{"formula": "amorphous InGaZnO4 of low density (5.53 g/cm³)", "case": "In atom (bonded to 6 O; 3.54 Å from the defect) at an O vacancy holding two H (charge +2; as one H on metal and a hydroxyl; the missing O was bonded to 3 In and 1 Ga; nearest metals Ga at 1.9 Å, In at 2.3 Å, In at 2.4 Å, In at 2.6 Å and In at 3.5 Å)", "xc": "HSE06 on r2SCAN geometries", "remark": "such values missed their lab check, which had only other elements; a learned potential made the glass; includes a lasting rearrangement of the glass; the sign means little, as η is near 1", "C_Q(¹¹⁵In) [MHz]": 219}